First-principles data

With r²SCAN+rVV10, we obtain for Ag2BaS3SnTe (space group P1) a Vzz at the Te nucleus of 39.6 ×10²¹ V/m² and a quadrupole asymmetry parameter for tellurium of 0.79. With DFT (r2SCAN), we obtain for LaPt10Y (space group Pmmm) a Vzz at the La nucleus of 14.3 ×10²¹ V/m², a quadrupole asymmetry parameter for lanthanum of 0.01, an abs(CQ) for La of 71.1 MHz, a highest zero-field quadrupole resonance frequency of the La nuclei of 15.2 MHz, a Vzz at the Y nucleus of 10.3 ×10²¹ V/m² and a quadrupole asymmetry parameter for yttrium of 0.03. With r²SCAN+U, we obtain for As2CrO7Rb (space group P-1) a Vzz at the Cr nucleus of 1.34 ×10²¹ V/m², a quadrupole asymmetry parameter for chromium of 0.24, an abs(CQ) for Cr of 4.85 MHz and a highest zero-field quadrupole resonance frequency of the Cr nuclei of 2.45 MHz. Calculations on C2H10CrN2O4 (space group P2_12_12_1) with r²SCAN+U+rVV10 yield a Vzz at the Cr nucleus of 1.54 ×10²¹ V/m², a quadrupole asymmetry parameter for chromium of 0.73, an abs(CQ) for Cr of 5.57 MHz and a highest zero-field quadrupole resonance frequency of the Cr nuclei of 3.02 MHz. With r²SCAN+U, we obtain for SrCe2O4 (space group Pnma) a Vzz at the Sr nucleus of 3.40 ×10²¹ V/m², a quadrupole asymmetry parameter for strontium of 0.56, an abs(CQ) for Sr of 25.1 MHz and a highest zero-field quadrupole resonance frequency of the Sr nuclei of 4.07 MHz. With r²SCAN+U, we obtain for CsCu2F4 (space group C2/c) a Vzz at the Cs nucleus of -2.62 ×10²¹ V/m², a quadrupole asymmetry parameter for cesium of 0.53, an abs(CQ) for Cs of 0.217 MHz and a highest zero-field quadrupole resonance frequency of the Cs nuclei of 0.045 MHz. With DFT (r2SCAN), we obtain for La3O10Re2 (space group C2/m) a Vzz at the Re nucleus of 15.8 ×10²¹ V/m², a quadrupole asymmetry parameter for rhenium of 0.15, an abs(CQ) for Re of 739 MHz and a highest zero-field quadrupole resonance frequency of the Re nuclei of 221 MHz. With DFT (r2SCAN), we obtain for K2ThGe2O6 (space group C2/m) a Vzz at the K nucleus of -0.87 ×10²¹ V/m², a quadrupole asymmetry parameter for potassium of 0.37, an abs(CQ) for K of 1.27 MHz, a highest zero-field quadrupole resonance frequency of the K nuclei of 0.650 MHz, a Vzz at the Th nucleus of -8.34 ×10²¹ V/m² and a quadrupole asymmetry parameter for thorium of 0.53.